Calculated properties

- OCH3-terminated α-cristobalite SiO2(101) (4.9 OCH3/nm²), reaction RuO4 → RuO4* (with its Ru=O added across a bond of the surface's Si, which opens), 1.63 nm² cell: r2SCAN+rVV10 (remark: this method missed its lab check on barriers) transition-state energy relative to the adsorbed state 1.88 eV, transition-state level, with the zero of energy at the separated reactants 1.36 eV